Calculated properties

| compound | symmetry | case | method | remark | result |
|---|---|---|---|---|---|
| elemental silicon | - | vacancy-indium pair (Va_{Si}–In_{Si}), charge -1, spin 1, about D3d symmetry, nucleus: Si with 3 Si at 2.35 to 2.39 Å and 1 In at 2.83 Å, with the most spin, mean of 6 alike | PBEsol on HSE06 geometries | the isotropic part lacks core polarization | ²⁹Si isotropic hyperfine coupling constant -78.2 MHz; silicon-29 dipolar hyperfine coupling constant (A∥ − A_iso)/2 -8.00 MHz |
| a-InGaZnO (In:Ga:Zn = 2:1:2) | - | Ga atom (neighbours O at 1.81, 1.84 and 1.84 Å; H at 1.65 Å; nearest metal Zn at 3.12 Å; 1.65 Å from the defect) at an O vacancy holding one H (charge -1; as H on metal; the missing O was bonded to 1 In, 1 Ga and 1 Zn; nearest metals Ga at 1.8 Å, Zn at 2.0 Å, In at 2.5 Å, Zn at 3.0 Å and Zn at 3.3 Å) | LAK on r²SCAN geometries | such values missed their lab check; a learned potential made the glass; it may ionize in a larger cell; metals trap two of the electrons, and in HSE06 such forms are almost never as stable as charge +1; includes a lasting rearrangement of the glass | ⁷¹Ga C_Q 11.8 MHz; electric field gradient asymmetry parameter 0.18 |
| the gas-phase dissociation AlH(iPr) → AlH + iPr | - | - | PBE0-D3(BJ)//ωB97X-D3(BJ) | not checked against measurements | BDE(0 K) 1.58 eV |
| a-InGaZnO (In:Ga:Zn = 4:1:1) | - | O atom (bonded to 1 In, 1 Ga and 1 Zn; 3.52 Å from the defect) at interstitial H (charge -1; as a hydroxyl; nearest metals Ga at 2.5 Å, Zn at 2.7 Å, In at 2.7 Å, Zn at 3.1 Å and In at 3.2 Å) | r2SCAN | not checked against measurements; a learned potential made the glass; it may ionize in a larger cell; metals trap two of the electrons, and in HSE06 such forms are almost never as stable as charge +1; without the cell's charged background, about 0.2 eV higher per unit of positive charge; with the core hole its sign may differ | initial-state O 1s core-level binding energy shift relative to the O average in the defect-free film -0.15 eV; ΔE_B(O 1s, initial state) with respect to the same site in the defect-free cell -0.08 eV |
| gas-phase dissociative electron attachment e⁻ + SnCl(OEt) → Sn(OEt)⁻ + Cl | - | - | PBE0-D3(BJ)//ωB97X-D3(BJ) | not checked against measurements | thermodynamic threshold (T = 0 K) 3.15 eV |
| cubic diamond (carbon) | - | copper at a substitutional site, neutral charge state, spin magnetic moment 3 μ_B | PBEsol (partly with r²SCAN force constants) + T-matrix and Boltzmann transport | the same calculation in r2SCAN missed its lab check; leaves out scattering by the defect's spin or reorientation; from a small supercell, whose images affect the defect strongly | defect concentration at which κ_latt(300 K) is 10% below its defect-free value 1.6e+18 cm⁻³; defect concentration at which κ_latt(300 K) is 50% below its defect-free value 2.5e+19 cm⁻³ |
| clean TiN(100) surface | - | tricarbonyl(trimethylenemethane)ruthenium adsorbed on a full inhibitor layer of butylphosphonic acid (bound by BuPO3H2 → PC4H10O3* + ½ H2; 5.6 per nm²), less one molecule per cell,, surface cell area 1.78 nm² | r²SCAN+rVV10 | - | closest H···H contact between the adsorbed molecule and the inhibitor layer 2.13 Å; precursor Ru height above the top non-hydrogen atom of the undisturbed layer 2.1 Å; Bader net charge of the adsorbate -0.01 e |
| the reaction PhEt* + O* → cyclo[C(CH2CH2)CHCHCHCHCH]* + OH* on Ru(10-15) | - | PhEt: ethylbenzene | harmonic transition-state theory on RPBE//rev-vdW-DF2 | - | log10 of the forward rate constant in site⁻¹ s⁻¹ at 200 °C and unit coverages -4.5; log10 of the forward rate constant in site⁻¹ s⁻¹ at 300 °C and unit coverages -1.6; log10 of the forward rate constant in site⁻¹ s⁻¹ at 400 °C and unit coverages 0.4; log10 of the backward rate constant in site⁻¹ s⁻¹ at 300 °C and unit coverages -1.1 |
| low-density amorphous InGaZnO₄ (4.75 g/cm³) | - | O atom (neighbours Ga at 1.84 Å (which has 4 O), In at 2.10 Å (4 O), In at 2.15 Å (6 O); 2.65 Å from the defect) at an O vacancy (charge 0; the missing O was bonded to 1 In, 1 Ga and 2 Zn; nearest metals Zn at 2.1 Å, Ga at 2.2 Å, In at 2.3 Å, Zn at 2.4 Å and Zn at 3.0 Å) | LAK ΔSCF on r²SCAN geometries | not checked against measurements; a learned potential made the glass | O 1s core-level shift (CLS) from the mean O binding energy in the pristine film 0.12 eV |
| alpha-quartz silicon dioxide | P3₂21, trigonal | vacancy-carbon pair (Va_{Si}–C_{Si}), charge -3, spin 1/2, about C1 symmetry, nucleus: Si with 4 O at 1.60 to 1.64 Å, 1.6 Å from the atom with the most spin | r²SCAN on HSE06 geometries | HSE06, which gave the structure, may spread the hole too far; the isotropic part lacks core polarization | ²⁹Si isotropic hyperfine coupling constant 32.4 MHz; silicon-29 dipolar hyperfine coupling constant (A∥ − A_iso)/2 -2.30 MHz |
| Si₀.₅Ge₀.₅(100)-(2×1), with one F on each dimer atom | - | etch step (*Si)2(*SiF)GeF + HF(g) → (*Si)(*SiF)GeF2 + *SiH (HF breaking the Ge-Si back bond), one Ge at the site coordinated before the step to F at 1.74 Å and Si at 2.40, 2.41 and 2.46 Å, 1.22 nm² simulation cell | rev-vdW-DF2//r²SCAN+rVV10 | not checked against measurements; one random arrangement of the alloy | pre-reaction adsorption energy, negative for a bound state -0.49 eV; energy of reaction, separated reactants to product 0.07 eV |
| ferroelectric orthorhombic hafnium dioxide | - | interstitial oxygen, charge -1, spin 1/2, about C1 symmetry, nucleus: Hf with 8 O at 2.06 to 2.49 Å, 2.1 Å from the atom with the most spin | HSE06 | this charge is never the stable one; the electron may be partly the host's own; the isotropic part lacks core polarization | ¹⁷⁷Hf principal hyperfine coupling constant (smallest in magnitude) -23.7 MHz; principal component of A(¹⁷⁷Hf) with the second-largest magnitude -25.8 MHz; hafnium-177 hyperfine interaction tensor eigenvalue farthest from zero -26.9 MHz |